Calculated properties

Compound & Symmetry & Method & Result \\
\hline
Pb$_{7}$Br$_{3}$Cl$_{11}$ & Pm & r2SCAN+rVV10 & ρ$_{calc}$ 5.99 g/cm3; E$_{coh}$ 3.28 eV/atom \\
Pt$_{5}$C$_{2}$O$_{2}$Cl$_{10}$ & P1 & r2SCAN+D4 & ρ$_{calc}$ 5.31 g/cm3; energy above the lowest-energy combination of other phases 103 meV per atom \\